We ran r2SCAN+D3(BJ) on a sheet of mercury(II) bromide (No. 164) (layer count 4) and found that its cleaving energy is 0.21 J/m^2. When the Fe(Ag) defect in 2H-elemental silver (substitution level 1/36) is calculated with r2SCAN+rVV10 (remark: doubtful), the substitution energy E_sub is 1.34 eV.